Calculations on a Rh atom occupying a Ga lattice site (Rh_Ga) in hexagonal GaP (sublattice concentration 1/18) with HSE06 (remark: doubtful: it includes the strain energy of another functional's geometry) yield a substitution energy of 1.90 eV.
With PBEsol, we obtain for Pt8V (I4/mmm, tetragonal) (remark: without LO-TO splitting) a highest zone-center phonon frequency of 197 cm-1.
With HSEsol, we obtain for GaZn2Pd4Mg (P4/mmm, tetragonal) a density of states within about 0.4 eV of the Fermi level of 0.248 states/eV per atom.
With LDA, we obtain for a (11-20) slab of AlTi4SiN2 (P-6m2, hexagonal) (film thickness 5.9 Å) a work function of 3.64 eV.
Calculations on a Co atom occupying a Ni lattice site (Co_Ni) (site 2 of 7) in Cu3Ni13 (Amm2, orthorhombic) (sublattice concentration 1/26) with BEEF-vdW (remark: doubtful: it includes the strain energy of another functional's geometry) yield a substitution energy of 0.05 eV.
With vdW-DF-cx, we obtain for a two-dimensional crystal of SnGaTe (R-3m, rhombohedral) (2-layer slab) a work function of 4.41 eV.
With HSE06, we obtain for Al5Ni4Co3Ti2 (P4mm, tetragonal) (remark: doubtful: it includes the strain energy of another functional's geometry) a formation energy of -0.49 eV/atom.
Calculations on a neutral Br-site vacancy (V_Br) in CoTeBr (Pmmn, orthorhombic) (24 atoms per supercell, pure elements as reference) with r2SCAN+rVV10 (remark: doubtful) yield a formation energy of 2.24 eV.
Calculations on a Zr atom occupying a Ti lattice site (Zr_Ti) in Al2BiTiO6 (R3, rhombohedral) (sublattice concentration 1/4) with BEEF-vdW yield a density of states within about 0.4 eV of the Fermi level of 0.239 states/eV per atom, a spin polarisation near the Fermi level of 92.40 %, a net spin moment of the cell of 4 μB and a largest spin moment on one atom of 1.111 μB.
Calculations on a neutral Cu-site vacancy (V_Cu) (next to 6 Co and 6 Cu) in Cu2Co3Ru (Amm2, orthorhombic) (36 atoms per supercell, pure elements as reference) with GAM (remark: doubtful: it includes the strain energy of another functional's geometry) yield a formation energy of 1.66 eV.
Calculations on the (110) surface of VCo2Ga3 (P4/mmm) (7.9 Å film) with SOGGA yield a work function of 4.61 eV.
Calculations on Sr3NiAu (C2/m) with PBEsol yield a volume of 32.7 Å³/atom.
Calculations on a neutral Br-site vacancy (V_Br) in matlockite-type BiOBr (24 atoms per supercell, pure elements as reference) with SevenNet-0+D3(BJ) (machine-learned potential) yield a formation energy of 2.32 eV.
With vdW-DF3-opt1, we obtain for the (010) surface of Sc6Au5Ga (Cmmm) (21.4 Å film) a computed band gap of 0.00 eV.
With PBEsol, we obtain for a Sn atom occupying a P lattice site (Sn_P) in NbBaP2O8 (P-3m1, trigonal) (sublattice concentration 1/6) a density of states within about 0.4 eV of the Fermi level of 0.009 states/eV per atom.
Calculations on a Cu atom occupying a Ti lattice site (Cu_Ti) in TiO2-II (12.5% Cu doping) with r2SCAN yield a net spin moment of the cell of 1 μB and a largest spin moment on one atom of 0.525 μB.